First-principles data

hexagonal La<sub>2</sub>O<sub>3</sub>, Y<sub>La</sub>-Va<sub>O</sub>, charge +1, spin 1/2, on the O site with 6 La at a mean 2.73 Å, about Cs symmetry, nucleus: La with 6 O at 2.31 to 2.76 Å, 3.89 Å from the atom with the most spin, mean of 2 alike / DFT-HSE06 (remark: the isotropic part lacks core polarization) / smallest-magnitude principal value of the HFC tensor A(¹³⁹La): 101 MHz / intermediate-magnitude principal value of the ¹³⁹La hyperfine tensor: 102 MHz / eigenvalue of the ¹³⁹La hyperfine interaction tensor with the largest absolute value: 161 MHz